Simulation summary

* Ge9Pb7 (P3m1): HSE06 volume 30.5 Å3/atom
* AlIn3Sb2Te6 (C2/m): LDA volume 29.1 Å3/atom
* Cu5Ir (R32): PET-OMAD-S (machine-learned potential) volume 11.9 Å3/atom
* Ni3C (trinickel carbide) (R-3c): r2SCAN+rVV10 volume 9.5 Å3/atom